{"compound": "H at the Σ3 symmetric tilt boundary with (112) boundary plane and [1-10] tilt axis in fcc Al", "system": "preferred interstitial site, areal solute density 1/0.78 nm⁻²", "method": "DFT-r2SCAN", "remark": "this method missed its lab check", "energy of the segregated solute minus that of the solute on an interstitial site in bulk Al [eV]": -0.34}